Q: What does DFT (PBE) give for Ga3PAsSb(11-20) in P3m1, No. 156 (4.1 Å thick)?
A: The surface formation energy is 0.38 J m⁻².

Task: estimate the DFT (PBEsol) result for the (100) surface of MnP-type NiSi in Pnma (10.3 Å film).
Answer: surface formation energy 2.44 J m⁻²

Q: What does SevenNet-0+D3(BJ) (machine-learned potential) give for the (100) surface of NbPO5 in P4/nmm (16.1 Å film)?
A: The surface formation energy is 1.28 J m⁻².

Task: estimate the PET-OMAD-S (machine-learned potential) result for the (11-20) surface of MgIn2HfO6 in P-3m1 (7.0 Å film).
Answer: surface formation energy 0.86 J m⁻²

Q: What does SevenNet-l3i5 (machine-learned potential) give for GaAl2(100) in C2/m, No. 12 (14.1 Å thick)?
A: The surface formation energy is 0.42 J m⁻².

Q: What does r2SCAN meta-GGA give for ScIn3C3(11-20) in P-6m2, No. 187 (3.8 Å thick)?
A: The surface formation energy is 0.44 J m⁻².

Q: What does DFT (PBEsol) give for In2Al3Sb5(11-20) in R3m, No. 160 (8.9 Å thick)?
A: The surface formation energy is 0.51 J m⁻².

Task: estimate the PET-MAD-S 1.6 (machine-learned potential) result for tetragonal ZrO2(100) (9.0 Å thick).
Answer: surface formation energy 1.67 J m⁻²
Experimentally, ZrO2 (tetragonal, P42/nmc) has a mean surface energy of 0.9 J/m² (powder, nanostructure, surface enthalpy, nanocrystalline, area from XRD crystallite size, oxide melt solution calorimetry).

Task: estimate the PW91 result for YZrPt2(010) in Amm2, No. 38 (3.5 Å thick) (remark: doubtful: it includes the strain energy of another functional's geometry).
Answer: surface formation energy 1.54 J m⁻²

Task: estimate the DFT (PBE) result for the (001) surface of monoclinic HfO2 in P21/c (10.4 Å film) (remark: doubtful).
Answer: surface formation energy 1.43 J m⁻²

Q: What does r2SCAN+D3(BJ)-ATM give for L10 PdPt(101) (11.2 Å thick)?
A: The surface formation energy is 1.88 J m⁻².

Task: estimate the DFT (PBEsol) result for VWN2(100) in Imm2, No. 44 (8.4 Å thick).
Answer: surface formation energy 2.92 J m⁻²

Q: What does r2SCAN meta-GGA give for CuPt-ordered Ga2AsSb(11-20) (6.4 Å thick) (remark: doubtful: it includes the strain energy of another functional's geometry)?
A: The surface formation energy is 0.61 J m⁻².

Task: estimate the r2SCAN+rVV10+SOC result for WMo2Si6(001) in C222, No. 21 (6.6 Å thick) (remark: doubtful: it includes the strain energy of another functional's geometry).
Answer: surface formation energy 2.35 J m⁻²

Q: What does DFT (PBEsol) give for TiRuO4(010) in Cmmm, No. 65 (6.6 Å thick)?
A: The surface formation energy is 0.66 J m⁻².

Q: What does DFT (PBEsol) give for Ba2S3(110) in I4_1md, No. 109 (8.6 Å thick) (remark: doubtful: it includes the strain energy of another functional's geometry)?
A: The surface formation energy is 0.40 J m⁻².